compound  space group  system  theory  remark  result
YLuH2O2S2  #6  under biaxial strain of +2.4% in the (001) plane  SCAN  doubtful  refractive index at 193 nm 2.231
Ge2ZrTiO6  #6  -  SOGGA11-X  -  calculated smallest direct gap 5.897 eV
Hf4MoGa  #124  -  r²SCAN  -  density 12.21 g/cm³; mean distance to the nearest neighbour 2.784 Å; lattice constant a 6.718 Å; lattice constant c 5.303 Å; mean distance from the Mo site to its 10 nearest neighbours 2.811 Å
CaSnBi2O8  #44  -  GGA-PBEsol  -  volume 13.8 Å³ per atom